Computed values

Task: estimate the RPBE//r2SCAN+rVV10 result for the reaction Zn* + 2 F* + 2 Ga(NMe2)3(g) → Zn vacancy + Zn(NMe2)2(g) + 2 GaF(NMe2)2(g) at a top Zn atom (originally bonded to 5 F) on ZnF₂ (110) surface (1.65 nm² surface cell) (remark: r2SCAN+rVV10 missed its lab check on which materials etch).
Answer: ΔE_rxn per atom removed (overall reaction) 1.36 eV

Q: What does ωB97M-V//r2SCAN+rVV10 give for the reaction Ca* + 2 F* + 2 Hhfac(g) → Ca vacancy + Ca(hfac)2(g) + 2 HF(g) at a top Ca atom (originally bonded to 7 F) on CaF₂ (111) surface (1.52 nm² surface cell) (remark: r2SCAN+rVV10 missed its lab check on which materials etch)?
A: The ΔE_rxn per atom removed (overall reaction) is 4.86 eV.

Task: estimate the ωB97M-V//r2SCAN+rVV10 result for the reaction Zr* + 4 F* + 3 CH3OH(g) → Zr vacancy + ZrF(OCH3)3(g) + 3 HF(g) at a top Zr atom (originally bonded to 6 F) on β-ZrF₄ (100) surface (1.54 nm² surface cell) (remark: r2SCAN+rVV10 missed its lab check on which materials etch).
Answer: ΔE_rxn per atom removed (overall reaction) 4.78 eV

Task: estimate the rev-vdW-DF2//r2SCAN+rVV10 result for the etch reaction LaF3(s) + H2(g) → LaHF2(g) + HF(g) of bulk crystalline LaF₃ (P-3c1) (remark: only r2SCAN+rVV10 has a lab check's verdict).
Answer: ΔE_rxn per atom removed (overall reaction) 6.42 eV